Simulation summary

DFT (r2SCAN) gives Mg2NbPd3Sb3 (Cc) a mean Bader charge (Mg) of 1.63 e, a mean Bader charge (Nb) of 1.34 e, a mean Bader charge (Pd) of -1.18 e and a mean Bader charge (Sb) of -0.35 e.

DFT (r2SCAN) predicts that Ca2CuNiN2 (Pmmm) has an electrons per atom (filled shells, Cu 3d) of 9.5, a band centre from the Fermi level (filled shells, Cu 3d) of -3.20 eV, an electrons per atom (filled shells, Ni 3d) of 8.7, a band centre from the Fermi level (filled shells, Ni 3d) of -2.16 eV, an electrons per atom (filled shells, N 2p) of 4.7 and a band centre from the Fermi level (filled shells, N 2p) of -3.69 eV.

DFT (r2SCAN) predicts that Mg2Ir5GaSi2 (P4/mbm) has a states at the Fermi level of 0.30 per eV per atom.

DFT (r2SCAN) predicts that La3CO2 (Immm) has a plasma frequency of 3.95 eV, a rms Fermi velocity of 6.56 ×10⁵ m/s, a resistivity times mean free path of 21.1 ×10⁻¹⁶ Ω m², a lowest plasma frequency of 3.78 eV, a highest plasma frequency of 4.14 eV and a resistivity times mean free path along best axis of 19.9 ×10⁻¹⁶ Ω m².

DFT (r2SCAN) gives Nb2W3Mo4 (P-3m1) an absorption of a small sphere in water (400 to 700 nm) of 10 μm²/μm³ and an absorption of a small sphere in water (700 to 1350 nm) of 3.9 μm²/μm³.

DFT (r2SCAN) gives YNiPdSi2 (I-4m2) a reflectance (450 nm) of 40 %, a reflectance (550 nm) of 42 %, a reflectance (633 nm) of 52 % and a reflectance (650 nm) of 54 %.

DFT (r2SCAN) gives Mg3RuRh2Sn3 (P-62m) a states at Fermi level with spin-orbit coupling of 0.40 per eV per atom.

DFT (r2SCAN) predicts that TaNi7As2 (I4/mmm) has a net spin moment (with spin-orbit coupling) of 0.75 μB per formula unit.

DFT (r2SCAN) gives HfRhIrGa (I-4m2) a resistivity times mean free path along worst axis of 98.7 ×10⁻¹⁶ Ω m².

DFT (r2SCAN) gives Ca3AlTi2Si3O14F (P-1) an electrons per atom (filled shells, O 2p) of 5.1, a band centre from the valence band top (filled shells, O 2p) of -2.23 eV, an electrons per atom (filled shells, F 2p) of 5.7 and a band centre from the valence band top (filled shells, F 2p) of -5.18 eV.

DFT (r2SCAN) gives WNi9Al2 (P4/mmm) an electrons per atom (filled shells, W 5d) of 5.0, a band centre from the Fermi level (filled shells, W 5d) of -4.22 eV, an electrons per atom (filled shells, Ni 3d) of 8.9, a band centre from the Fermi level (filled shells, Ni 3d) of -2.27 eV, an electrons per atom (filled shells, Al 3p) of 2.4 and a band centre from the Fermi level (filled shells, Al 3p) of -4.40 eV.

r2SCAN+rVV10 predicts that Sb3Te (Cmcm) has a resistivity times mean free path along worst axis of 14.9 ×10⁻¹⁶ Ω m².

DFT (r2SCAN) gives potassium cuprate(III) (Cmcm) an elastic constant (C11) of 29.1 GPa, an elastic constant (C12) of 29.2 GPa, an elastic constant (C13) of 17.4 GPa, an elastic constant (C22) of 88.1 GPa, an elastic constant (C23) of 30.1 GPa and an elastic constant (C33) of 211 GPa.

r2SCAN+rVV10 gives C10H7N3S2 (P2_1/m) an energy above hull of 294 meV/atom, a cohesive energy of 5.06 eV/atom and a density of 1.56 g/cm³.

DFT (r2SCAN) gives CaMnN3 (Cmcm) a resistivity times mean free path along worst axis of 147 ×10⁻¹⁶ Ω m².

r2SCAN+rVV10 shifted to the HSE06 gap predicts that 2H-lanthanum(II) bromide has a refractive index at long wavelengths of 2.34, an electronic permittivity of 5.46, a refractive index at 589 nm of 3.47, a birefringence at long wavelengths of 0.419, a birefringence at 589 nm of 1.655 and an onset of direct absorption at 1 per μm of 1.74 eV.

DFT (r2SCAN) gives BaCa2Al9 (R-3m) an interband ε2 (3 eV) of 14 and an interband ε2 (5 eV) of 3.9.

DFT (r2SCAN) gives VMn4Co10Ga5 (R-3m) a nearest neighbours (Mn–Co) of 2.41 Å, a nearest neighbours (V–Co) of 2.41 Å and a nearest neighbours (Co–Ga) of 2.44 Å.

DFT (r2SCAN) predicts that CaCu6Al6 (Immm) has a permittivity at 633 nm (ε1) of -4.2 and a permittivity at 633 nm (ε2) of 19.

DFT (r2SCAN) gives Ti4Rh5In (P4/mmm) an interband ε2 (0.5 eV) of 71, an interband ε2 (0.75 eV) of 39, an interband ε2 (1 eV) of 33, an interband ε2 (1.25 eV) of 29, an interband ε2 (1.5 eV) of 23 and an interband ε2 (2 eV) of 17.

DFT (r2SCAN) gives La2Y3Pd2 (C2/m) a mean Bader charge (La) of 0.58 e, a mean Bader charge (Y) of 1.08 e and a mean Bader charge (Pd) of -2.19 e.

DFT (r2SCAN) predicts that Mn2AuS4 (Fd-3m) has a field gradient's asymmetry (S) of 0.00, a quadrupole coupling size (S) of 5.73 MHz and a highest NQR line (S) of 2.87 MHz.

DFT (r2SCAN) gives TaNb2Pd (Cmmm) an interband ε2 (3 eV) of 16 and an interband ε2 (5 eV) of 14.

DFT (r2SCAN) predicts that Y3Cu4Zn2 (Amm2) has a shear modulus of 31.0 GPa, a Young's modulus of 83.0 GPa, a Poisson ratio of 0.34, a density of 6.59 g/cm³, a hydrostatic bulk modulus of 85.6 GPa and a universal anisotropy index of 0.47.